TASK gives H interstitial near the amorphous Al2O3/amorphous InGa3Zn2O8 interface (on the a-InGa3Zn2O8 side, 4.0 Å from interface 1, bonds: 1 O at charge +1, 1 Ga and 1 Zn at charge -1) (remark: one site in one model; one charge is only metastable; includes a wider rearrangement of the stack; the same calculation in HSE06 missed its lab check) a Fermi level above the amorphous InGa3Zn2O8 VBM at which charge states +1 and 0 have equal formation energy of 5.25 eV.